According to r2SCAN meta-GGA, antiperovskite La3InN (space group Pm-3m) (-3% biaxial strain in the (001) plane) has a lowest Γ-point phonon frequency excluding acoustic modes (imaginary reported as negative) of 76.16 cm^-1. According to CHGNet 0.3.0 (machine-learned potential), an atomically thin sheet of ZnSiCl<sub>6</sub> has a lowest Γ-point phonon frequency excluding acoustic modes (imaginary reported as negative) of 70.00 cm^-1.